Computed values

HSE06-D3(BJ)//r2SCAN+rVV10 with a CCSD(T) cluster correction predicts that the etch step (*O)3SiF + HF(g) → (*O)2SiF2 + *OH (HF breaking the Si-O back bond; biaxially strained by -4%) on (101)-oriented α-cristobalite SiO2 with 4.9 single surface silanol groups per square nanometer (1.50 nm² slab model) (remark: not checked against measurements) has an initial-state adsorption energy Ead (negative for binding) of -0.64 eV and a ΔE (separated reactants → product) of 0.31 eV.

r2SCAN+rVV10 gives the etch step (*Ge)SiBr3 + HBr(g) → *GeH + SiBr4(g) (HBr breaking the last Si-Ge back bond) on H/Ge(111) at a coverage of one H on every top-layer Ge atom (1.25 nm² slab model) (remark: not checked against measurements) an initial-state adsorption energy Ead (negative for binding) of -0.23 eV and an overall reaction energy (isolated reactants to isolated products) of -0.20 eV.

RPBE//r2SCAN+rVV10 predicts that the ligand transfer F* + AlCl(CH3)2 → Cl* + AlF(CH3)2, which hands Cl to a top Li atom (originally bonded to 5 F) on LiF(100) (1.18 nm² cell) (remark: not checked against measurements) has a binding energy of the reactant on the surface before reaction (negative if bound) of -0.46 eV and an overall reaction energy, separated reactants to separated products of 0.24 eV.

RPBE//r2SCAN+rVV10 predicts that the etch step CH2F2(g) → CH2F (on 1 La and 1 O) + F (on 3 La), with the surface's La-O formed (CH2F2 breaking its C-F bond) on bare hexagonal La2O3(0001) (1.20 nm² cell) (remark: not checked against measurements) has an initial-state adsorption energy Ead (negative for binding) of 0.12 eV and a ΔE (separated reactants → product) of -1.05 eV.